DFT results

compound	case	method	remark	¹⁷O quadrupole coupling constant (C_Q) [MHz]
InGaZnO4 in the amorphous phase	O atom (bonded to 2 Ga and 1 Zn; 3.91 Å from the defect) at an O vacancy (charge +2; the missing O was bonded to 1 Ga and 3 Zn; nearest metals Zn at 2.1 Å, Zn at 2.6 Å, Zn at 2.7 Å, Ga at 2.9 Å and In at 3.5 Å)	LAK on r2SCAN geometries	such values missed their lab check; a learned potential made the glass	3.41